First-principles data

monoclinic gallium oxide, In incorporated on the Ga sublattice, octahedral Ga site, neutral | r2SCAN | interatomic distance r between In and its 5th–6th closest O atoms 2.20 Å | k_stretch(In–O) for the 5th–6th nearest O 4.4 eV/Å²
bixbyite In2O3 (space group Ia-3), S6-symmetric In site | PBEsol | d_In–O (6 nearest O) 2.19 Å | force constant k of the In–O stretch (6 nearest O atoms) 4.2 eV/Å²
monoclinic hafnium oxide, In incorporated on the Hf sublattice, charge -1 | PBEsol | shortest In–O interatomic distance 2.09 Å | In–O stretching force constant for the nearest O atom 7.3 eV/Å² | d(In–O) for the 2nd closest O atom 2.11 Å | bond-stretching force constant between indium and its 2nd closest oxygen atom 6.3 eV/Å² | d(In–O) for the 3rd nearest O atom 2.17 Å | k_stretch(In–O) for the 3rd nearest O 4.3 eV/Å²